First-principles data

Formula  Space group  Functional  Result
Cu3Al2Se6  I-42d  r2SCAN meta-GGA  d<sub>NN</sub>(Cu–Se) 2.35 Å; d<sub>NN</sub>(Al–Se) 2.37 Å
BaCa<sub>4</sub>Zn  P4/mmm  r2SCAN meta-GGA  d<sub>NN</sub>(Ca–Zn) 3.22 Å; shortest Ca–Ca distance 3.47 Å; shortest Ba–Ba distance 3.84 Å
RbBeP  C2/m  r2SCAN+rVV10  d<sub>NN</sub>(Be–P) 2.12 Å; d<sub>NN</sub>(Rb–Be) 3.29 Å
BaSrMgAl  F-43m  r2SCAN meta-GGA  d<sub>NN</sub>(Ba–Al) 3.60 Å; d<sub>NN</sub>(Ba–Mg) 3.60 Å; d<sub>NN</sub>(Sr–Mg) 3.60 Å
Sc<sub>3</sub>NiGe<sub>2</sub>  Pnma  r2SCAN meta-GGA  d<sub>NN</sub>(Ni–Ge) 2.39 Å; d<sub>NN</sub>(Sc–Ni) 2.62 Å; d<sub>NN</sub>(Sc–Ge) 2.78 Å
KSeCN  P2<sub>1</sub>/c  r2SCAN+rVV10  d<sub>NN</sub>(C–N) 1.17 Å; d<sub>NN</sub>(C–Se) 1.79 Å; d<sub>NN</sub>(K–N) 2.79 Å
BaSb<sub>2</sub>O<sub>6</sub>  Fddd  r2SCAN meta-GGA  d<sub>NN</sub>(Sb–O) 1.99 Å; d<sub>NN</sub>(Ba–O) 2.60 Å
YRuB<sub>4</sub>  Pbam  r2SCAN meta-GGA  shortest B–B distance 1.71 Å; d<sub>NN</sub>(Ru–B) 2.25 Å; d<sub>NN</sub>(Y–B) 2.64 Å
Sr<sub>2</sub>Co<sub>4</sub>GaSi<sub>3</sub>  P4mm  r2SCAN meta-GGA  d<sub>NN</sub>(Co–Si) 2.21 Å; d<sub>NN</sub>(Co–Ga) 2.33 Å; d<sub>NN</sub>(Sr–Ga) 3.19 Å; d<sub>NN</sub>(Sr–Si) 3.21 Å
LaNiAl<sub>6</sub>  P4/mmm  r2SCAN meta-GGA  d<sub>NN</sub>(Ni–Al) 2.49 Å; shortest Al–Al distance 2.51 Å; d<sub>NN</sub>(La–Al) 3.24 Å
CoIn<sub>2</sub>  P-1  r2SCAN meta-GGA  shortest Co–Co distance 2.38 Å; d<sub>NN</sub>(Co–In) 2.67 Å
Ba<sub>2</sub>CuSnS<sub>5</sub>  Cmc2<sub>1</sub>  r2SCAN+rVV10  d<sub>NN</sub>(Cu–S) 2.23 Å; d<sub>NN</sub>(Sn–S) 2.47 Å; d<sub>NN</sub>(Ba–S) 3.06 Å
Sc<sub>8</sub>AsP<sub>3</sub>Te<sub>4</sub>  R-3m  r2SCAN meta-GGA  d<sub>NN</sub>(Sc–P) 2.64 Å; d<sub>NN</sub>(Sc–As) 2.69 Å; d<sub>NN</sub>(Sc–Te) 2.95 Å
TaSe<sub>2</sub>  P-1  r2SCAN+rVV10  d<sub>NN</sub>(Ta–Se) 2.51 Å
trigonal nickel gold telluride Ni2AuTe3  P-3m1, #164  r2SCAN meta-GGA  d<sub>NN</sub>(Ni–Te) 2.48 Å; d<sub>NN</sub>(Ni–Au) 2.72 Å
V2RhC  R-3m  r2SCAN meta-GGA  d<sub>NN</sub>(V–C) 2.00 Å; d<sub>NN</sub>(V–Rh) 2.68 Å
Ce<sub>6</sub>BO<sub>6</sub>N<sub>3</sub>  P2<sub>1</sub>  r2SCAN meta-GGA  d<sub>NN</sub>(B–N) 1.47 Å; d<sub>NN</sub>(Ce–O) 2.29 Å
BaGaAlO4  C2  r2SCAN meta-GGA  d<sub>NN</sub>(Al–O) 1.75 Å; d<sub>NN</sub>(Ga–O) 1.82 Å; d<sub>NN</sub>(Ba–O) 2.66 Å
RbBe<sub>2</sub>VF<sub>8</sub>  R-3  r2SCAN+U  d<sub>NN</sub>(Be–F) 1.48 Å; d<sub>NN</sub>(V–F) 1.94 Å; d<sub>NN</sub>(Rb–F) 2.91 Å
Au<sub>2</sub>NbVS<sub>4</sub>  P-6m2  r2SCAN meta-GGA  d<sub>NN</sub>(Au–S) 2.32 Å; d<sub>NN</sub>(V–S) 2.38 Å; d<sub>NN</sub>(Nb–S) 2.46 Å
LaZnC  C2/m  r2SCAN meta-GGA  shortest C–C distance 1.31 Å; shortest Zn–Zn distance 2.44 Å; d<sub>NN</sub>(La–C) 2.54 Å
LiScPtIn  F-43m  r2SCAN meta-GGA  d<sub>NN</sub>(Li–In) 2.82 Å; d<sub>NN</sub>(Sc–Pt) 2.82 Å
Cm<sub>2</sub>(C<sub>2</sub>O<sub>4</sub>)<sub>3</sub>·6H<sub>2</sub>O  P-1  r2SCAN+rVV10  d<sub>NN</sub>(H–O) 0.97 Å; d<sub>NN</sub>(C–O) 1.25 Å; nearest-neighbour distance d(Cm–O) 2.43 Å
C<sub>26</sub>H<sub>28</sub>CoN<sub>6</sub>O<sub>8</sub>  P-1  r2SCAN+rVV10  d<sub>NN</sub>(Co–O) 2.07 Å
Pd4B  C2/c  r2SCAN meta-GGA  d<sub>NN</sub>(Pd–B) 2.03 Å
Na2Mn2Br7  C2/m  r2SCAN+U+rVV10  d<sub>NN</sub>(Mn–Br) 2.47 Å; d<sub>NN</sub>(Na–Br) 2.86 Å
RbSrYCl6  P-31c  r2SCAN+rVV10  d<sub>NN</sub>(Y–Cl) 2.64 Å; d<sub>NN</sub>(Sr–Cl) 2.88 Å; d<sub>NN</sub>(Rb–Cl) 3.24 Å
BaMgVF<sub>7</sub>  P2<sub>1</sub>/c  r2SCAN+U  d<sub>NN</sub>(V–F) 1.88 Å; d<sub>NN</sub>(Mg–F) 1.90 Å; d<sub>NN</sub>(Ba–F) 2.59 Å
Sc<sub>2</sub>ZnAs  Amm2  r2SCAN meta-GGA  d<sub>NN</sub>(Zn–As) 2.58 Å; d<sub>NN</sub>(Sc–Zn) 2.76 Å
Mn(BF<sub>4</sub>)<sub>2</sub>  C2/m  r2SCAN+U+rVV10  d<sub>NN</sub>(B–F) 1.36 Å; d<sub>NN</sub>(Mn–F) 2.11 Å
TaNbGe  Fmmm  r2SCAN meta-GGA  shortest Ge–Ge distance 2.64 Å; d<sub>NN</sub>(Ta–Ge) 2.67 Å; d<sub>NN</sub>(Nb–Ge) 2.68 Å
orthorhombic SrTeS3  Pna21, #33  r2SCAN+rVV10  d<sub>NN</sub>(Te–S) 2.37 Å; d<sub>NN</sub>(Sr–S) 2.97 Å